Simulation summary

DFT-r2SCAN run on clean Cu(111) + 4.6 N/nm², recoil ejection of CuN from the surface, CuN incl. shared ligands, outward surface-normal kick, 8 Cu-Cu, 1 Cu-N, 3 N-Cu surface bonds, Cu 0.27 Å below the top atom, 0.66 nm² cell, 0 K finished: mean Cu-Cu anchoring bond length, pre-kick = 2.71 angstrom, length of the Cu-N bond anchoring it to the surface prior to recoil = 1.92 angstrom, mean length of its N-Cu bonds to the surface before the kick = 1.88 angstrom, r(Cu–N) within the group, before the kick = 1.84 angstrom, initial net Bader charge of the group = -0.53 e, pre-kick Bader charge of the kicked Cu = 0.50 e